Relaxed structures from a DFT study of these cases:
- an O vacancy with added 2 F near the interface of amorphous HfO2 on amorphous SiO2
- an O vacancy near the interface of amorphous HfO2 on amorphous SiO2

They can include metastable forms and reference structures, such as a clean host or a free molecule. Learned potentials proposed many of the starting structures, and made any amorphous part.

A periodic cell (F2Hf40O149Si35, charge +2), relaxed in r2SCAN:
226
Lattice="11 0 0 0 11 0 0 0 24.3671" pbc="T T T"
O 6.992 3.365 0.061
Hf 8.063 7.301 0.136
Si 8.171 2.236 0.181
Hf 3.307 10.659 0.233
O 0.932 8.53 0.521
O 1.249 3.287 0.551
Hf 4.313 7.49 0.855
O 7.502 0.968 0.997
O 9.363 2.85 1.137
Hf 10.611 4.605 1.146
O 6.211 7.982 1.206
Hf 10.824 10.152 1.214
O 1.609 0.196 1.347
O 8.993 8.88 1.363
Hf 7.066 9.934 1.403
O 8.778 5.935 1.604
O 3.501 9.24 1.819
O 4.021 0.85 1.85
Hf 2.358 2.067 1.946
O 0.666 5.764 2.352
O 3.445 6.641 2.447
O 9.826 0.308 2.465
O 4.076 3.343 2.605
Hf 5.614 1.943 2.848
O 0.4 2.076 2.929
O 0.225 8.941 2.906
O 5.784 10.775 2.928
O 7.331 3.024 2.969
Hf 9.163 1.978 3.209
Hf 1.634 7.505 3.218
O 7.508 9.102 3.241
O 9.761 4.13 3.333
Hf 7.897 5.028 3.308
O 1.229 3.242 3.379
Hf 9.343 8.283 3.424
Hf 3.636 10.394 3.498
Hf 4.061 5.122 3.745
O 5.994 5.54 3.665
O 2.521 1.012 3.899
O 8.04 0.62 4.385
O 8.364 6.697 4.405
O 2.764 8.699 4.428
Hf 0.272 4.989 4.458
O 10.907 7.061 4.455
O 2.174 5.877 4.562
O 5.353 1.73 4.72
Hf 6.633 10.053 4.752
Hf 1.197 1.884 5.161
O 9.996 2.236 5.211
O 4.658 10.192 5.184
O 3.886 3.865 5.336
O 9.285 9.131 5.262
O 7.637 4.438 5.515
O 6.118 8.172 5.469
O 4.458 6.288 5.584
O 0.331 0.114 5.755
O 1.289 3.846 5.793
Hf 6.533 6.222 5.853
Hf 9.252 0.274 6.024
O 10.115 5.268 6.125
Hf 4.109 8.418 6.179
Hf 9.826 7.292 6.263
Hf 4.503 2.252 6.488
Hf 2.78 5.156 6.608
F 7.331 10.427 6.618
O 2.48 1.65 6.694
Hf 9.017 3.513 6.738
O 8.253 1.685 7.128
O 8.039 6.916 7.109
O 0.499 7.998 7.086
O 2.771 9.779 7.288
Hf 0.794 10.026 7.411
O 3.174 7.035 7.46
O 5.021 0.581 7.565
O 5.947 3.002 7.697
O 9.783 10.345 7.729
O 3.449 3.72 7.947
O 5.077 8.86 7.948
O 10.897 3.078 7.965
O 1.27 5.459 7.999
O 5.871 5.881 8.03
Hf 6.693 1.156 8.59
Hf 1.761 2.281 8.571
O 8.721 4.314 8.564
O 0.801 0.534 8.754
Hf 1.67 7.355 8.801
Hf 7.819 6.202 9.023
Hf 3.913 10.38 8.989
F 7.779 10.297 9.098
Hf 10.798 4.679 9.247
O 9.849 6.584 9.162
Hf 5.087 4.14 9.313
Hf 4.887 7.444 9.366
O 3.312 1.324 9.451
O 0.465 8.943 9.455
O 3.139 8.507 9.638
O 8.491 1.564 9.731
Hf 9.848 10.969 9.744
O 6.925 7.766 9.792
O 3.803 5.823 9.92
O 5.68 10.832 9.98
O 6.003 2.396 10.125
O 1.353 3.523 10.236
O 6.802 4.874 10.268
O 1.068 6.236 10.469
Hf 7.982 3.232 10.736
O 9.172 9.364 10.839
Hf 10.446 7.788 10.874
O 3.946 3.627 11.001
O 9.89 3.853 10.967
Hf 7.032 9.518 10.973
O 10.761 0.94 11.146
O 5.077 8.447 11.239
O 3.557 10.586 11.349
Hf 4.19 1.606 11.366
Hf 2.573 5.058 11.481
O 8.969 6.666 11.737
Hf 0.274 2.612 11.932
O 7.489 0.048 12.101
Si 4.11 9.35 12.218
O 2.365 1.911 12.323
O 0.447 7.885 12.528
O 7.805 2.619 12.55
O 5.438 1.547 12.854
O 3.507 5.946 12.945
O 7.278 8.26 12.857
Si 7.024 1.275 13.043
O 1.078 4.372 12.966
O 2.99 8.64 13.137
Si 8.405 7.082 13.183
O 5.266 9.809 13.314
Si 1.888 1.434 13.841
O 0.35 1.9 13.789
O 7.729 5.873 14.009
O 2.065 10.869 14.018
Si 0.09 7.646 14.079
Si 6.199 8.71 14.058
O 9.687 4.211 14.207
O 9.475 7.81 14.163
Si 4.348 6.095 14.313
O 5.397 7.352 14.321
Si 0.275 4.617 14.413
Si 2.336 9.36 14.449
O 5.076 4.66 14.542
O 7.436 0.951 14.562
O 0.469 6.194 14.642
O 2.827 2.204 14.881
O 0.946 8.707 14.934
Si 8.41 4.811 15.046
O 7.093 9.389 15.214
O 7.238 3.858 15.661
O 3.497 6.368 15.681
O 3.401 9.317 15.664
Si 7.645 10.865 15.713
O 0.714 3.913 15.791
Si 5.625 3.971 15.912
O 4.973 2.522 16.251
O 9.093 5.543 16.316
O 9.174 10.928 16.26
Si 3.43 2.056 16.374
O 0.309 1.457 16.831
O 3.161 0.571 16.921
O 6.716 0.263 16.962
Si 0.908 2.973 17.088
Si 4.249 6.297 17.125
Si 3.35 9.998 17.13
O 5.105 4.907 17.152
O 2.508 2.968 17.35
O 5.388 7.433 17.332
Si 10.016 0.668 17.436
Si 8.931 5.737 17.903
O 4.706 9.854 17.938
O 2.297 9.175 18.046
O 7.661 6.614 18.226
Si 6.16 10.422 18.198
O 9.158 1.799 18.254
O 3.16 6.594 18.287
O 0.162 3.504 18.43
O 10.226 6.508 18.464
Si 6.466 7.589 18.529
O 7.045 9.106 18.54
O 10.399 10.565 18.567
O 8.694 4.337 18.672
Si 9.693 3.132 19.017
Si 2.578 7.92 19.044
O 6.091 0.398 19.46
O 1.216 7.522 19.749
Si 10.667 7.183 19.848
O 5.864 7.16 19.977
Si 9.934 10.168 20.064
O 9.876 8.56 20.195
O 3.578 8.378 20.258
O 8.496 10.778 20.468
O 9.722 2.935 20.644
Si 7.091 0.525 20.691
O 7.27 2.096 20.944
Si 4.703 7.516 21.034
O 10.43 6.127 21.077
O 0 10.816 21.12
O 3.981 6.193 21.636
Si 8.479 2.862 21.671
O 6.344 10.893 21.975
O 7.897 4.301 22.133
O 5.409 8.396 22.236
O 1.061 7.43 22.546
Si 0.448 0.259 22.587
O 0.998 1.8 22.61
Si 10.675 6.524 22.622
O 2.623 4.027 22.703
O 5.236 4.152 22.676
Si 3.901 5.066 22.802
Si 6.129 9.657 22.941
O 1.758 10.22 22.977
O 8.799 2.037 23.059
Si 6.712 4.465 23.236
O 9.46 7.409 23.178
Si 1.968 2.771 23.485
Si 1.666 8.572 23.47
O 10.784 5.299 23.699
O 7.472 9.224 23.737
O 6.811 5.96 23.803
O 3.261 8.554 23.782
O 10.43 10.91 23.772
O 3.063 1.762 24.171
O 3.896 5.842 24.22
O 5.3 10.257 24.256

A periodic cell (F2Hf40O149Si35), relaxed in HSE06:
226
Lattice="11 0 0 0 11 0 0 0 24.3671" pbc="T T T"
O 7.039 3.618 0.102
Si 8.026 2.328 0.212
Hf 8.02 7.31 0.212
Hf 3.337 10.763 0.204
O 1.218 3.27 0.566
O 0.882 8.757 0.7
Hf 4.331 7.583 0.843
O 7.055 1.213 0.934
O 9.325 2.733 1.131
Hf 10.572 4.564 1.171
O 6.232 8.033 1.206
O 1.69 0.324 1.332
O 8.703 5.76 1.533
O 9 8.643 1.471
Hf 7.274 10.056 1.473
Hf 10.876 10.46 1.523
O 4.046 0.908 1.84
O 3.56 9.319 1.787
Hf 2.353 2.17 2.048
O 8.986 0.083 2.059
O 0.628 5.805 2.297
O 3.425 6.702 2.416
O 4.148 3.393 2.52
Hf 5.666 1.95 2.695
O 5.868 10.804 2.918
O 7.369 3 3.002
O 0.057 1.155 3.083
O 0.183 9.095 3.065
Hf 9.204 1.821 3.191
Hf 1.586 7.559 3.193
O 9.792 4.047 3.277
Hf 7.91 4.951 3.279
O 7.503 9.091 3.336
O 1.399 3.351 3.374
Hf 3.708 10.445 3.447
Hf 9.328 8.291 3.498
O 6 5.532 3.637
Hf 4.042 5.143 3.666
O 2.564 1.025 3.88
O 2.793 8.722 4.334
Hf 0.367 4.896 4.352
O 8.354 6.656 4.382
O 10.901 7.022 4.413
O 8.169 0.54 4.481
O 2.175 5.931 4.54
O 5.389 1.71 4.623
Hf 6.654 10.089 4.796
Hf 1.133 1.875 5.024
O 4.678 10.186 5.149
O 9.952 2.251 5.284
O 3.944 3.926 5.304
O 9.361 9.075 5.418
O 7.586 4.413 5.508
O 4.441 6.339 5.508
O 6.138 8.199 5.498
O 1.306 3.813 5.795
Hf 6.515 6.252 5.75
O 0.325 0.159 5.94
O 10.133 5.17 6.051
Hf 4.073 8.423 6.099
Hf 9.274 0.323 6.177
Hf 9.877 7.192 6.243
Hf 4.528 2.251 6.34
Hf 2.774 5.168 6.538
O 2.553 1.706 6.568
Hf 8.956 3.533 6.668
F 7.427 10.363 6.671
O 8.151 1.72 7.146
O 8.055 6.838 7.053
O 0.494 7.963 7.124
O 2.725 9.68 7.088
O 5.015 0.576 7.476
O 3.232 6.999 7.488
Hf 0.788 9.985 7.542
O 5.866 3.001 7.718
O 3.413 3.788 7.922
O 1.244 5.458 7.949
O 5.007 8.939 7.891
O 5.826 5.895 8.003
O 10.993 2.952 8.064
O 9.931 10.723 8.078
Hf 1.915 2.292 8.469
Hf 6.582 1.218 8.612
O 8.731 4.29 8.557
O 1.691 0.292 8.755
Hf 1.677 7.299 8.807
Hf 3.731 10.501 8.807
Hf 7.767 6.197 8.954
F 7.634 10.291 9.107
Hf 10.833 4.621 9.21
O 9.801 6.522 9.169
Hf 4.805 7.487 9.226
Hf 5.023 4.137 9.313
O 3.611 1.609 9.424
O 0.435 8.83 9.479
O 3.084 8.589 9.555
O 8.388 1.635 9.726
O 6.849 7.779 9.727
O 3.734 5.861 9.931
O 5.556 10.888 10.019
Hf 9.501 10.982 10.03
O 6.04 2.48 10.172
O 1.441 3.535 10.239
O 6.768 4.92 10.233
O 1.035 6.184 10.454
Hf 7.987 3.327 10.696
Hf 10.406 7.694 10.846
O 9.023 9.163 10.821
O 10.889 0.931 10.943
O 9.945 3.813 10.932
Hf 6.854 9.451 10.945
O 4.012 3.685 11.106
O 4.97 8.417 11.175
Hf 4.276 1.6 11.348
O 3.482 10.651 11.394
Hf 2.586 5.057 11.48
Hf 0.348 2.597 11.835
O 8.972 6.53 11.788
O 7.737 0.053 11.862
Si 4.058 9.373 12.15
O 2.416 1.927 12.338
O 7.941 2.598 12.494
O 0.432 7.829 12.51
O 5.621 1.437 12.775
O 7.253 8.181 12.816
Si 7.21 1.212 12.899
O 1.01 4.339 12.975
O 3.43 5.935 13.031
O 3 8.671 13.142
Si 8.394 7.029 13.184
O 5.35 9.778 13.152
O 0.329 1.871 13.7
Si 1.868 1.428 13.81
Si 6.193 8.669 13.998
O 1.989 10.863 14.016
O 7.687 5.885 14.076
Si 0.07 7.605 14.051
O 9.457 7.794 14.143
O 9.626 4.215 14.306
O 5.336 7.37 14.318
O 7.647 0.798 14.401
Si 0.226 4.586 14.417
Si 4.303 6.101 14.361
Si 2.292 9.364 14.431
O 5.054 4.679 14.603
O 0.427 6.164 14.654
O 2.777 2.156 14.909
O 0.924 8.671 14.906
Si 8.367 4.842 15.126
O 7.092 9.338 15.155
Si 7.694 10.798 15.64
O 7.205 3.868 15.727
O 3.338 9.344 15.659
O 0.676 3.882 15.8
O 3.516 6.386 15.764
Si 5.591 3.967 15.959
O 4.928 2.518 16.258
O 9.174 10.839 16.321
Si 3.391 2.043 16.393
O 9.01 5.62 16.388
O 6.694 0.247 16.819
O 0.274 1.434 16.827
O 3.162 0.57 16.984
Si 0.866 2.946 17.096
Si 3.341 9.992 17.133
O 5.069 4.863 17.222
Si 4.287 6.293 17.193
O 2.464 2.952 17.362
O 5.494 7.354 17.364
Si 10.005 0.639 17.47
O 4.743 9.796 17.843
Si 8.951 5.753 17.987
O 2.323 9.186 18.094
Si 6.177 10.423 18.091
O 9.119 1.78 18.238
O 3.23 6.642 18.362
O 0.13 3.447 18.456
O 10.284 6.47 18.53
O 7.74 6.648 18.451
O 7.084 9.132 18.458
Si 6.513 7.619 18.589
O 10.452 10.615 18.646
O 8.691 4.318 18.669
Si 9.652 3.094 19.036
Si 2.618 7.953 19.117
O 6.097 0.409 19.34
O 1.257 7.531 19.8
Si 10.708 7.19 19.906
O 5.874 7.285 20.035
Si 9.932 10.188 20.125
O 9.917 8.578 20.198
O 3.598 8.439 20.325
O 8.456 10.762 20.401
Si 7.045 0.49 20.624
O 9.626 2.892 20.655
O 7.187 2.058 20.903
O 10.479 6.161 21.141
Si 4.71 7.563 21.116
O 10.877 10.846 21.269
O 3.98 6.213 21.63
Si 8.356 2.849 21.666
O 6.301 10.789 21.856
O 7.792 4.309 22.051
O 5.409 8.375 22.352
O 0.965 1.85 22.629
Si 0.395 0.317 22.717
O 2.577 4.09 22.732
O 5.189 4.175 22.702
Si 10.613 6.568 22.704
O 0.949 7.536 22.724
Si 3.868 5.111 22.831
Si 6.149 9.678 22.983
O 1.705 10.284 23.026
O 8.608 2.052 23.073
Si 6.669 4.579 23.201
O 9.344 7.407 23.162
Si 1.962 2.799 23.505
Si 1.568 8.688 23.629
O 10.732 5.318 23.736
O 6.735 6.091 23.673
O 3.175 8.607 23.826
O 7.51 9.33 23.794
O 10.46 0.028 23.972
O 3.106 1.821 24.107
O 3.878 5.913 24.22
O 5.269 10.321 24.191

A periodic cell (F2Hf40O149Si35), relaxed in HSE06:
226
Lattice="11 0 0 0 11 0 0 0 24.3671" pbc="T T T"
O 7.022 3.675 0.058
Si 7.985 2.37 0.179
Hf 8.029 7.334 0.161
Hf 3.322 10.756 0.23
O 1.182 3.261 0.571
O 0.8 8.745 0.569
O 7.026 1.254 0.917
Hf 4.317 7.585 0.889
O 9.285 2.798 1.091
Hf 10.582 4.61 1.17
O 6.227 8.006 1.169
O 1.651 0.249 1.292
O 9.041 8.719 1.379
Hf 7.261 10.086 1.427
Hf 10.82 10.395 1.395
O 8.71 5.857 1.569
O 3.992 0.894 1.88
O 3.488 9.29 1.858
O 8.991 0.124 1.992
Hf 2.226 2.091 2.069
O 0.653 5.834 2.304
O 4.152 3.388 2.538
O 3.44 6.699 2.476
Hf 5.636 1.963 2.72
O 0.13 1.354 2.911
O 5.854 10.785 2.912
O 7.366 3.004 3.002
O 0.191 9.087 2.997
Hf 9.219 1.864 3.104
O 9.812 4.085 3.247
Hf 1.632 7.593 3.249
O 7.497 9.033 3.22
Hf 7.904 4.955 3.298
O 1.487 3.416 3.424
Hf 9.333 8.234 3.382
Hf 3.721 10.448 3.498
Hf 4.022 5.093 3.697
O 5.988 5.497 3.684
O 2.526 0.988 3.909
O 8.142 0.545 4.372
Hf 0.378 4.945 4.356
O 8.361 6.655 4.392
O 10.906 7.062 4.397
O 2.776 8.748 4.453
O 5.311 1.703 4.633
O 2.184 5.957 4.593
Hf 6.702 10.011 4.728
Hf 1.134 1.948 5.007
O 9.978 2.267 5.209
O 4.733 10.152 5.178
O 3.912 3.902 5.347
O 9.235 9.091 5.259
O 7.645 4.411 5.504
O 6.161 8.153 5.496
O 4.461 6.314 5.583
O 0.312 0.138 5.706
O 1.288 3.85 5.832
Hf 6.527 6.198 5.787
Hf 9.261 0.313 6.034
O 10.148 5.244 6.04
Hf 9.819 7.256 6.194
Hf 4.136 8.4 6.16
Hf 4.485 2.214 6.39
O 2.462 1.654 6.617
Hf 2.77 5.164 6.592
F 7.324 10.481 6.623
Hf 9.058 3.543 6.675
O 8.265 1.716 7.123
O 8.06 6.826 7.087
O 0.462 8.016 7.077
O 2.777 9.736 7.283
Hf 0.812 10.056 7.299
O 4.995 0.566 7.543
O 3.19 7.027 7.491
O 5.911 2.954 7.662
O 9.818 10.348 7.712
O 3.425 3.72 7.947
O 5.08 8.844 7.949
O 10.931 3.069 8
O 1.248 5.499 7.999
O 5.85 5.844 8.048
Hf 6.698 1.124 8.523
Hf 1.787 2.273 8.484
O 8.759 4.29 8.545
O 0.86 0.495 8.7
Hf 1.645 7.392 8.775
Hf 7.803 6.137 8.991
Hf 3.914 10.375 8.958
F 7.814 10.215 9.077
O 9.819 6.543 9.24
Hf 5.091 4.099 9.274
Hf 10.819 4.668 9.251
Hf 4.873 7.425 9.348
O 3.316 1.319 9.451
O 0.416 8.938 9.494
O 3.135 8.506 9.643
O 8.489 1.472 9.716
Hf 9.916 10.874 9.722
O 6.911 7.696 9.804
O 5.703 10.787 9.927
O 3.831 5.8 9.957
O 6.008 2.351 10.087
O 1.382 3.533 10.241
O 6.827 4.793 10.239
O 1.092 6.25 10.465
Hf 8.002 3.148 10.694
Hf 10.433 7.738 10.9
O 9.174 9.329 10.869
Hf 7.042 9.483 10.92
O 3.965 3.611 11.002
O 9.898 3.805 10.958
O 10.796 0.924 11.098
O 5.085 8.446 11.242
Hf 4.207 1.601 11.346
O 3.588 10.592 11.357
Hf 2.594 5.051 11.461
O 8.97 6.637 11.811
Hf 0.304 2.594 11.885
O 7.432 10.966 12.133
Si 4.114 9.342 12.213
O 2.384 1.903 12.336
O 7.831 2.537 12.515
O 0.429 7.814 12.566
O 5.445 1.538 12.854
O 7.262 8.236 12.884
Si 7.02 1.229 13.038
O 1.031 4.354 12.984
O 3.491 5.899 12.996
O 2.959 8.637 13.1
Si 8.387 7.071 13.229
O 5.22 9.781 13.362
Si 1.865 1.412 13.827
O 0.341 1.902 13.764
O 1.975 10.84 13.983
O 7.707 5.871 14.066
Si 0.066 7.594 14.109
Si 6.181 8.694 14.066
O 9.458 7.791 14.213
O 9.649 4.198 14.309
Si 4.342 6.074 14.348
O 5.381 7.335 14.343
Si 0.249 4.575 14.436
Si 2.289 9.342 14.406
O 7.438 0.928 14.57
O 5.076 4.645 14.593
O 0.435 6.151 14.696
O 2.808 2.121 14.905
O 0.932 8.665 14.939
Si 8.384 4.832 15.119
O 7.076 9.377 15.224
O 3.346 9.328 15.623
O 7.225 3.862 15.732
O 3.526 6.352 15.738
Si 7.651 10.842 15.718
O 0.704 3.872 15.818
Si 5.61 3.938 15.953
O 4.966 2.479 16.248
O 9.184 10.893 16.267
Si 3.427 2.013 16.387
O 9.019 5.619 16.38
O 0.314 1.415 16.84
O 6.758 0.235 16.995
O 3.19 0.544 16.981
Si 0.907 2.928 17.106
Si 3.35 9.962 17.101
O 5.056 4.821 17.211
Si 4.275 6.251 17.178
Si 10.017 0.638 17.448
O 2.508 2.93 17.357
O 5.487 7.301 17.383
O 4.752 9.736 17.8
Si 8.961 5.739 17.978
O 2.316 9.162 18.049
O 9.158 1.778 18.24
Si 6.158 10.353 18.18
O 3.2 6.607 18.33
O 0.185 3.428 18.473
O 10.28 6.489 18.509
O 7.726 6.584 18.467
O 7.054 9.058 18.55
Si 6.493 7.542 18.623
O 10.406 10.571 18.606
O 8.741 4.301 18.662
Si 9.701 3.083 19.04
Si 2.607 7.934 19.075
O 5.994 0.288 19.462
O 1.25 7.534 19.778
Si 10.703 7.192 19.891
O 5.842 7.177 20.058
Si 9.911 10.181 20.102
O 9.911 8.573 20.208
O 3.601 8.432 20.267
O 8.432 10.741 20.414
Si 7.03 0.489 20.661
O 9.66 2.886 20.66
O 7.211 2.071 20.814
O 10.476 6.153 21.12
Si 4.684 7.569 21.106
O 10.895 10.872 21.195
Si 8.356 2.853 21.626
O 3.915 6.269 21.686
O 7.788 4.314 21.989
O 6.328 10.915 21.983
O 5.387 8.459 22.284
Si 0.422 0.328 22.644
O 0.99 1.863 22.596
O 1.003 7.516 22.644
O 5.185 4.221 22.654
Si 10.64 6.582 22.674
O 2.58 4.103 22.778
Si 3.86 5.135 22.857
O 8.559 2.063 23.045
Si 6.13 9.708 22.997
O 1.728 10.287 22.96
Si 6.674 4.614 23.135
O 9.388 7.443 23.142
Si 1.955 2.8 23.519
O 6.777 6.135 23.57
Si 1.578 8.69 23.554
O 10.744 5.35 23.732
O 7.502 9.33 23.771
O 10.456 0.044 23.876
O 3.173 8.619 23.854
O 3.078 1.803 24.133
O 3.911 5.913 24.262
O 5.276 10.286 24.265
